Simulation summary

Crystal & Space group & Case & Functional & Remark & Result \\
\hline
m-ZrO$_2$ & - & nearest-neighbor $\mathrm{N_{O}}$–$\mathrm{Sc_{Zr}}$ pair, charge -1, spin 1/2, on the O site with 4 Zr at a mean 2.21 Å, about C1 symmetry, nucleus: O with 3 Zr at 2.15 to 2.28 Å and 1 Sc at 2.20 Å, 2.69 Å from the atom with the most spin & r²SCAN on HSE06 geometries & this charge is never the stable one; in a test radical the isotropic part was over 25% off the all-electron value & a$_{iso}$(¹⁷O) -15.6 MHz; axial component of the ¹⁷O hyperfine tensor, (A∥ − A$_{iso}$)/2 -6.90 MHz \\
alpha-Al2O3 & R-3c & C on Al's site next to Mg on Al's site, charge +2, spin 1, about C1 symmetry, nucleus: O with 2 Al at 1.85 to 1.90 Å and 1 Mg at 1.97 Å, with the most spin & r²SCAN on HSE06 geometries & in a test radical the isotropic part was over 25% off the all-electron value & a$_{iso}$(¹⁷O) -46.5 MHz; axial component of the ¹⁷O hyperfine tensor, (A∥ − A$_{iso}$)/2 -56.7 MHz \\
monoclinic HfO$_2$ & - & nearest-neighbor $\mathrm{Lu_{Hf}}$–$\mathrm{Li_{i}}$ pair, charge +1, spin 1/2, about C1 symmetry, nucleus: O with 1 Li at 1.80 Å, 2 Hf at 2.05 to 2.16 Å and 1 Lu at 2.21 Å, 2.82 Å from the atom with the most spin & HSE06 hybrid DFT & - & a$_{iso}$(¹⁷O) -9.74 MHz; axial component of the ¹⁷O hyperfine tensor, (A∥ − A$_{iso}$)/2 -7.36 MHz; local spin population from Voronoi analysis 0.041 electrons; s contribution to the site's PAW-sphere spin magnetisation 0.002 electrons; p-projected spin magnetization within the atom's PAW sphere 0.037 electrons \\